Calculated properties

In₂AuAgO₄ (space group P-6m2); DFT-r2SCAN; average self-force constant of Ag: 126 N/m; average self-force constant of Au: 170 N/m; average self-force constant of In: 260 N/m; average self-force constant of O: 195 N/m
Pb₂K₂Ge₂O₇ (space group P-3); DFT-r2SCAN; average self-force constant of K: 37 N/m; average self-force constant of Pb: 188 N/m; average self-force constant of Ge: 571 N/m; average self-force constant of O: 225 N/m
ZrCu₂Ba₂Se₅ (space group C2/m); r²SCAN+rVV10; average self-force constant of Ba: 70 N/m; average self-force constant of Cu: 67 N/m; average self-force constant of Zr: 102 N/m; average self-force constant of Se: 106 N/m
BaGeB₂S₆ (space group P1); DFT-r2SCAN; average self-force constant of Ba: 50 N/m; average self-force constant of Ge: 269 N/m; average self-force constant of B: 225 N/m; average self-force constant of S: 178 N/m
V₄ZnMgO₁₀ (space group Amm2); r²SCAN+U; average self-force constant of Mg: 156 N/m; average self-force constant of Zn: 132 N/m; average self-force constant of V: 575 N/m; average self-force constant of O: 247 N/m
Ag₅Sr (space group P6/mmm); DFT-r2SCAN; average self-force constant of Sr: 44 N/m; average self-force constant of Ag: 76 N/m
WMn₂MgO₆ (space group P2₁/c); r²SCAN+U; average self-force constant of Mg: 163 N/m; average self-force constant of Mn: 121 N/m; average self-force constant of W: 584 N/m; average self-force constant of O: 211 N/m
Ba3SeF3 (space group R-3); r²SCAN+rVV10; average self-force constant of Ba: 81 N/m; average self-force constant of Se: 70 N/m; average self-force constant of F: 44 N/m